Simulation summary

formula	symmetry	theory	calculated bandgap energy [eV]
Cu4Zn4Al	No. 139	DFT (PBEsol)	0.00